Task: estimate the HSE06 result for C2H4BrN3 [P21/c].
Answer: calculated band gap 5.29 eV

Task: estimate the HSE06 result for CdCsHSe2 [Cmme].
Answer: calculated band gap 2.95 eV

Task: estimate the r2SCAN result for Rh3ScSi2 [Imma].
Answer: calculated band gap 0.00 eV

Task: estimate the HSE06 result for C2H6N4O4PRb [Fdd2].
Answer: calculated band gap 7.03 eV

Q: What does HSE06 give for PuBr2Cl5 [C2/m]?
A: The calculated band gap is 1.06 eV.

Q: What does HSE06 give for TbPmK2O4 [P2/m] (remark: 4f levels left out)?
A: The calculated band gap is 5.28 eV.

Task: estimate the HSE06 result for KNaRhF6 [P312].
Answer: calculated band gap 2.42 eV

Task: estimate the r2SCAN result for IrSrBa4 [C2/c].
Answer: calculated band gap 0.00 eV

Task: estimate the r²SCAN+rVV10 result for C9H6BrNO2 [P21/c].
Answer: calculated band gap 3.16 eV

Q: What does HSE06 give for In4Cu3AgTe8 [P1]?
A: The calculated band gap is 1.00 eV.

Q: What does r2SCAN give for Fe4MnB2P [I4/mcm]?
A: The calculated band gap is 0.00 eV.

Q: What does r2SCAN give for Zr2AuGa3 [Fmmm]?
A: The calculated band gap is 0.00 eV.

Q: What does HSE06 give for VSO4F3 [Pbcn]?
A: The calculated band gap is 1.97 eV.

Task: estimate the HSE06 result for PtK2Cl3F [Amm2].
Answer: calculated band gap 3.23 eV

Task: estimate the r2SCAN result for PuInBa2O6 [P-1].
Answer: calculated band gap 1.19 eV

Q: What does r²SCAN+rVV10 give for CuK2As [Cmcm]?
A: The calculated band gap is 1.33 eV.

Task: estimate the r²SCAN+U result for Ga2MnAsO8 [Cmmm].
Answer: calculated band gap 0.00 eV

Task: estimate the HSE06 result for C3H14AgClN6OS3 [P-1].
Answer: calculated band gap 4.11 eV

Q: What does HSE06 give for PtY2Ge2 [P4/mbm]?
A: The calculated band gap is 0.00 eV.

Task: estimate the HSE06 result for PdNi3O6 [R3].
Answer: calculated band gap 1.66 eV

Task: estimate the r²SCAN+rVV10 result for InSrBa2O [P4/mmm].
Answer: calculated band gap 0.00 eV

Q: What does HSE06 give for C9H11NO4S [P21]?
A: The calculated band gap is 5.16 eV.

Task: estimate the HSE06 result for PtBa6O5 [C2/m].
Answer: calculated band gap 2.96 eV

Q: What does HSE06 give for Li2SrThCl8 [P2/m]?
A: The calculated band gap is 5.53 eV.

Q: What does HSE06 give for CrSO4 [Cmcm]?
A: The calculated band gap is 2.93 eV.

Task: estimate the HSE06 result for CuLi2NaH4 [I-42m].
Answer: calculated band gap 3.20 eV

Task: estimate the HSE06 result for EuCaCl4 [Cmmm].
Answer: calculated band gap 3.58 eV

Task: estimate the HSE06 result for PtV4S8 [P63/mmc].
Answer: calculated band gap 0.00 eV

Task: estimate the HSE06 result for BiAu2Rb4Sb [Amm2].
Answer: calculated band gap 1.68 eV

Task: estimate the HSE06 result for HfBeRb2Se4 [Fddd].
Answer: calculated band gap 3.31 eV

Q: What does r2SCAN give for Ga4Cu5Mg2 [Fmmm]?
A: The calculated band gap is 0.00 eV.

Q: What does HSE06 give for HfMnSr2O6 [P4/mmm]?
A: The calculated band gap is 1.42 eV.